Q: What does r²SCAN with HSE06 band edges give for V_O in TiPdO4 [I41md, #109] (Wyckoff position 8b at (0, 0.3, 0.5)) (remark: further charges may be stable)?
A: The (+/0) thermodynamic transition level above the valence band edge is 1.41 eV and the (+/0) thermodynamic transition level below the conduction band edge is 0.75 eV.

Q: What does r²SCAN with HSE06 band edges give for Cu_Au in Ga2AuCuO4 [P-6m2, #187] (at the defect's most favorable μ limit) (remark: Its formation energy is below zero at every Fermi level, so either the crystal takes up this defect in bulk, or a competing phase that would limit it isn't listed)?
A: The defect formation energy with E_F halfway between the VBM and CBM is -0.66 eV.